Calculated properties

According to the study of a defect (r2SCAN, against HSE06's band edges), Ir on Si's site in MgZnSi2As4 (I-4) has a defect formation energy at mid-gap under the most favorable growth conditions of 2.95 eV and a formation energy of the defect on its preferred site (Fermi level at midgap, most favourable chemical potentials) of 2.95 eV. At the r2SCAN+rVV10 level, PbLa$_{2}$HO (I$\bar{4}$m2, tetragonal) shows an elongation of the equilibrium crystal shape of 1, an ECS flatness of 1.004, an area fraction of the dominant facet family in the Wulff shape of 60 %, a weighted surface energy of the Wulff shape of 0.98 J m⁻², an energy of formation for a particle 5 nanometres in size of -1.661 eV/atom and a sphericity (Wulff construction) of 0.93. At the r2SCAN level, the (120) surface of Pd$_{6}$Mg$_{5}$Y (Cmmm, orthorhombic) shows a vacuum work function of 3.71 eV. According to optB86b-vdW, Ta3Te2 (I4/mmm) has a ΔH$_{f}$ of -0.23 eV/atom.